Calculated properties

[r²SCAN] Nb6CP2 (C2/m), neutral Nb vacancy (14-fold site), 27-atom cell, from the pure elements: formation energy E_f = 3.37 eV
[r²SCAN] Co2AgAl4 (R-3m), neutral Ag vacancy, 28-atom cell, from the pure elements: formation energy E_f = 0.59 eV
[SCAN+rVV10] monoclinic InGa5As5Sb (Pm), Cu_i⁰ center, 24-atom host supercell, chemical potentials taken from the elemental phases (remark: doubtful: it includes the strain energy of another functional's geometry): formation energy E_f = 1.64 eV
[TM] cubic AgSnSb (F-43m), H_i⁰ center, 24-atom host supercell, chemical potentials taken from the elemental phases: formation energy E_f = 0.94 eV
[r²SCAN] tetragonal FeMnAl2 (P4/mmm), Al_Mn⁰ center, 32-atom host supercell, chemical potentials taken from the elemental phases (remark: doubtful: the cells may be in different spin or electronic states, so their differences needn't come from the stated change): formation energy E_f = -0.87 eV
[PBEsol] monoclinic ordered Hf1.5Ti0.5CN (C2/m), V_Hf⁰ center (site 3 of 4), 48-atom host supercell, chemical potentials taken from the elemental phases: formation energy E_f = 3.31 eV
[MACE-MPA-0 (machine-learned potential)] tetragonal Mg14InSn (P4/mmm), V_Mg⁰ center (site 3 of 5), 32-atom host supercell, chemical potentials taken from the elemental phases: formation energy E_f = 0.53 eV
[PBEsol] orthorhombic CdZn6O7 (Imm2), V_O⁰ center (site 3 of 4), 28-atom host supercell, chemical potentials taken from the elemental phases: formation energy E_f = 3.26 eV
[SevenNet-l3i5 (machine-learned potential)] tetragonal ordered CaMg0.5Zn0.5Bi2 (I-4m2), O_i⁰ center, 32-atom host supercell, chemical potentials taken from the elemental phases: formation energy E_f = -3.14 eV
[HSE06] orthorhombic Cs2PdSeTe (Imm2), Cs_i⁰ center, 35-atom host supercell, chemical potentials taken from the elemental phases (remark: doubtful: it includes the strain energy of another functional's geometry): formation energy E_f = 1.65 eV
[PBEsol] rhombohedral Fe6IrGa (R-3m), V_Fe⁰ center (next to 4 Fe, 3 Ga and 1 Ir), 32-atom host supercell, chemical potentials taken from the elemental phases: formation energy E_f = 1.30 eV
[PBEsol] cubic MgZrRhCu (F-43m), Cu_Mg⁰ center, 32-atom host supercell, chemical potentials taken from the elemental phases: formation energy E_f = 0.81 eV
[HSE06+D3(BJ)] trigonal ordered PtS0.8Se0.6Te0.6 (P3m1), Te_S⁰ center (site 3 of 4), 45-atom host supercell, chemical potentials taken from the elemental phases (remark: doubtful: it includes the strain energy of another functional's geometry): formation energy E_f = -0.48 eV
[rev-vdW-DF2] rhombohedral NaSr2InBr6 (R3), V_Sr⁰ center (site 1 of 2), 30-atom host supercell, chemical potentials taken from the elemental phases (remark: doubtful: it includes the strain energy of another functional's geometry): formation energy E_f = 5.37 eV
[r²SCAN] HfCo2Al (Fm-3m), neutral Co-on-Al antisite, 32-atom cell, from the pure elements: formation energy E_f = 2.02 eV
[r2SCAN+SOC] trigonal CoAl6Ge2 (P31m), Al_Ge⁰ center, 27-atom host supercell, chemical potentials taken from the elemental phases (remark: doubtful): formation energy E_f = 0.22 eV